1. trigonal NbWZr$_2$S$_8$ (P3m1, #156): SCAN+rVV10 density of states within about 0.4 eV of the Fermi energy 0.319 states/eV per atom
2. monoclinic Pd$_8$Sn$_3$Pb (Pm, #6): PBEsol density of states within about 0.4 eV of the Fermi energy 0.373 states/eV per atom
3. tetragonal MgMnCu$_4$Cd$_2$ (P4/mmm, #123): AM05 density of states within about 0.4 eV of the Fermi energy 0.375 states/eV per atom, largest single-site spin moment (m$_{max}$) 3.683 μB
4. cubic Ti$_2$MoRh (Pm$\bar{3}$m, #221): PBEsol density of states within about 0.4 eV of the Fermi energy 0.743 states/eV per atom, E − E(Fm$\bar{3}$m ordering) 0.876 meV/atom
5. tetragonal MoNi$_9$As$_2$ (P4/mmm, #123), +3.6% equibiaxial strain in (110): r2SCAN density of states within about 0.4 eV of the Fermi energy 1.007 states/eV per atom, strain energy per atom 27.02 meV/atom, mean biaxial stress (tension positive) 10.54 GPa
6. BaLa5Te8 (I-4): LDA density of states within about 0.4 eV of the Fermi energy 0.780 states/eV per atom
7. orthorhombic VSnS$_3$Se (Ima2, #46), -2% equibiaxial strain in (001): PBEsol density of states within about 0.4 eV of the Fermi energy 0.513 states/eV per atom, degree of spin polarisation around E$_F$ 34.73 %, largest single-site spin moment (m$_{max}$) 0.795 μB, strain energy per atom 3.676 meV/atom, mean biaxial stress (tension positive) -1.419 GPa
8. monoclinic VMoB$_3$ (C2/m, #12): HSE06 density of states within about 0.4 eV of the Fermi energy 0.288 states/eV per atom
9. orthorhombic TaNb$_2$WS$_8$ (Imm2, #44): LDA density of states within about 0.4 eV of the Fermi energy 0.592 states/eV per atom
10. monoclinic Ge$_3$Bi$_6$SbAs$_2$ (C2/m, #12): WC density of states within about 0.4 eV of the Fermi energy 0.523 states/eV per atom
11. monoclinic Hf$_2$TiSnTe$_6$S$_2$ (P2/m, #10): r2SCAN+rVV10 density of states within about 0.4 eV of the Fermi energy 0.304 states/eV per atom
12. tetragonal NpNi$_2$Ge$_2$ (P4/mmm, #123), uniaxially strained by +0.5% along [001]: LDA density of states within about 0.4 eV of the Fermi energy 1.892 states/eV per atom, largest single-site spin moment (m$_{max}$) 3.391 μB